DFT results

According to CHGNet 0.3.0 (machine-learned potential), LiZnN in F-43m has a bulk modulus of 126 GPa.

According to PBE+D3, AlBNAs in P-6m2 has a bulk modulus of 71 GPa.

At the PET-OMAD-S (machine-learned potential) level, B20 CoGe shows a bulk modulus of 174 GPa.

At the DFT-LDA level, ordered Mg0.75Zn0.25O in No. 166 shows a bulk modulus of 185 GPa.

At the DFT (PBE) level, Nb3Cr2N5 in No. 12 shows a bulk modulus of 272 GPa.

According to SevenNet-l3i5 (machine-learned potential), C in No. 227 has a bulk modulus of 451 GPa. Experimentally, C (Fd-3m) has a bulk modulus of 442 GPa (diamond).

According to DFT (PBE), CaF2-type CoSi2 has a bulk modulus of 179 GPa. In the lab, CoSi2 (Fm-3m) shows a bulk modulus of 158 GPa (298 K, 660 A film on Si(100), from fitted C11 and C12, Brillouin scattering).

According to SevenNet-l3i5+D3(BJ) (machine-learned potential), Pb2SnTiO6 in No. 99 has a bulk modulus of 115 GPa.